Calculated properties

[r²SCAN+rVV10] GdBiTe3 in R3m, No. 160: energy above hull = 30 meV/atom, cohesive energy = 3.80 eV/atom, density = 7.13 g/cm³, formation energy with spin-orbit coupling = -0.888 eV/atom